formula  space group  theory  calculated VBM–CBM gap [eV]
Pb2Be8AlTaO14  Pmc21  r²SCAN  3.87
MgCr2Pt9  P4/mmm, no. 123  r²SCAN  0.00